Simulation summary

HISS run on α-quartz SiO2 (space group P3221), C on O's site next to interstitial Cu, net spin 0 μB at charge +3 and 1 μB at charge +2, in a metastable form at charge +2 (remark: the same atoms are lower as another defect; the pair isn't bound at some charges; an unsure charge correction; one vibration describes it poorly; such values missed their lab check) finished: Huang–Rhys factor in charge state +3, starting from the geometry of charge state +2 = 93, effective mode energy in charge state +3, one-dimensional +3/+2 configuration coordinate = 16 meV, Huang–Rhys factor in charge state +2, starting from the geometry of charge state +3 = 73, effective mode energy in charge state +2, one-dimensional +3/+2 configuration coordinate = 19 meV, 0 K emission peak width (FWHM) for capture of a CBM electron by the +3 charge state = 0.57 eV
HISS run on wurtzite GaN (space group P63mc), Sn on Ga's site next to interstitial H, net spin 0 μB at charge +2 and 1 μB at charge +1, in a metastable form at charge +2 (remark: one charge is never the lowest (negative U); the pair isn't bound at some charges; one vibration describes it poorly; from an extrapolated curve; such values missed their lab check) finished: Huang–Rhys factor in charge state +1, starting from the geometry of charge state +2 = 35
DD-r²SCAN run on β-Ga2O3, point defect P_O, O site type: 4 × Ga at mean 2.01 Å, spin polarization 1 μB at q = +4 and 0 μB at q = +3 (remark: it has rearranged away from the named sites; one charge is never the lowest (negative U); the same atoms are lower as another defect; an unsure charge correction; one vibration describes it poorly; such values missed their lab check) finished: Huang–Rhys factor in charge state +4, starting from the geometry of charge state +3 = 45, effective mode energy in charge state +4, one-dimensional +4/+3 configuration coordinate = 27 meV, Huang–Rhys factor in charge state +3, starting from the geometry of charge state +4 = 64, effective mode energy in charge state +3, one-dimensional +4/+3 configuration coordinate = 28 meV, 0 K emission peak width (FWHM) for capture of a CBM electron by the +4 charge state = 0.42 eV
HISS run on cadmium telluride (CdTe), point defect Sb_Cd, M_tot = 0 μ_B at q = +1, M_tot = 1 μ_B at q = 0 (remark: one vibration describes it poorly; from an extrapolated curve; such values missed their lab check) finished: Huang–Rhys factor in charge state 0, starting from the geometry of charge state +1 = 110
r2SCAN meta-GGA run on hafnium zirconium oxide (HfZrO4) (space group Pc), Mg_Hf-H_i complex, M_tot = 1 μ_B at q = -2, M_tot = 0 μ_B at q = -3 (remark: one charge is never the lowest (negative U); the pair isn't bound at some charges; one vibration describes it poorly; from an extrapolated curve; such values missed their lab check) finished: Huang–Rhys factor in charge state -3, starting from the geometry of charge state -2 = 63
HISS run on zinc selenide (ZnSe), point defect V_Se, M_tot = 0 μ_B at q = +2, M_tot = 1 μ_B at q = +1 (remark: one charge is never the lowest (negative U); one vibration describes it poorly; such values missed their lab check) finished: Huang–Rhys factor in charge state +2, starting from the geometry of charge state +1 = 90, effective mode energy in charge state +2, one-dimensional +2/+1 configuration coordinate = 11 meV, effective mode energy in charge state +1, one-dimensional +2/+1 configuration coordinate = 11 meV, PL band width W(0 K) for hole capture by the +1 state = 0.29 eV
DD-r²SCAN run on hexagonal La2O3 (space group P-3m1), point defect O_i, total spin moment of 0 μB in the 0 charge state and 1 μB in the -1 charge state, with a metastable structure in the 0 charge state (remark: a lower electronic state was found; one charge is never the lowest (negative U); one vibration describes it poorly; from an extrapolated curve; such values missed their lab check) finished: Huang–Rhys factor in charge state -1, starting from the geometry of charge state 0 = 210
r2SCAN meta-GGA run on β-Si3N4 (space group P63/m), H_i-H_i complex, M_tot = 0 μ_B at q = +2, M_tot = 1 μ_B at q = +1 (remark: one charge is never the lowest (negative U); the pair isn't bound at some charges; one vibration describes it poorly; such values missed their lab check) finished: Huang–Rhys factor in charge state +2, starting from the geometry of charge state +1 = 30, effective mode energy in charge state +2, one-dimensional +2/+1 configuration coordinate = 134 meV, effective mode energy in charge state +1, one-dimensional +2/+1 configuration coordinate = 76 meV
r2SCAN meta-GGA run on 4H-SiC (space group P63mc), O_C-H_i complex, h configuration on the C sublattice, M(q = +3) = 0 μ_B, M(q = +2) = 1 μ_B (remark: one charge is never the lowest (negative U); the pair isn't bound at some charges; one vibration describes it poorly; such values missed their lab check) finished: Huang–Rhys factor in charge state +3, starting from the geometry of charge state +2 = 17, effective mode energy in charge state +3, one-dimensional +3/+2 configuration coordinate = 52 meV, Huang–Rhys factor in charge state +2, starting from the geometry of charge state +3 = 13, effective mode energy in charge state +2, one-dimensional +3/+2 configuration coordinate = 48 meV
HSE06 hybrid DFT run on zinc oxide (ZnO), point defect As_Zn, M_tot = 1 μ_B at q = +2, M_tot = 0 μ_B at q = +1 (remark: one charge is never the lowest (negative U); one vibration describes it poorly; such values missed their lab check) finished: Huang–Rhys factor in charge state +2, starting from the geometry of charge state +1 = 34, effective mode energy in charge state +2, one-dimensional +2/+1 configuration coordinate = 39 meV, Huang–Rhys factor in charge state +1, starting from the geometry of charge state +2 = 42, effective mode energy in charge state +1, one-dimensional +2/+1 configuration coordinate = 27 meV
HISS run on zinc telluride (ZnTe), point defect Sb_Zn, M_tot = 1 μ_B at q = 0, M_tot = 0 μ_B at q = -1 (remark: one vibration describes it poorly; such values missed their lab check) finished: Huang–Rhys factor in charge state 0, starting from the geometry of charge state -1 = 56, effective mode energy in charge state 0, one-dimensional 0/-1 configuration coordinate = 14 meV, Huang–Rhys factor in charge state -1, starting from the geometry of charge state 0 = 32, effective mode energy in charge state -1, one-dimensional 0/-1 configuration coordinate = 14 meV, 0 K emission peak width (FWHM) for capture of a CBM electron by the 0 charge state = 0.08 eV, PL band width W(0 K) for hole capture by the -1 state = 0.11 eV
HSE06 hybrid DFT run on aluminum nitride (AlN), point defect O_N, M_tot = 1 μ_B at q = 0, M_tot = 0 μ_B at q = -1 (remark: one charge is never the lowest (negative U); one vibration describes it poorly; such values missed their lab check) finished: Huang–Rhys factor in charge state 0, starting from the geometry of charge state -1 = 37, effective mode energy in charge state 0, one-dimensional 0/-1 configuration coordinate = 37 meV, Huang–Rhys factor in charge state -1, starting from the geometry of charge state 0 = 31, effective mode energy in charge state -1, one-dimensional 0/-1 configuration coordinate = 38 meV, PL band width W(0 K) for hole capture by the -1 state = 0.56 eV